DFT results

monoclinic Ge6S2SeSn4Te7 [Pm, No. 6] by DFT (r2SCAN) (remark: doubtful: it includes the strain energy of another functional's geometry) -> formation energy referenced to the R3m phases of Sn2Ge3SSe4 and Sn2Ge3STe4 9.726 meV atom⁻¹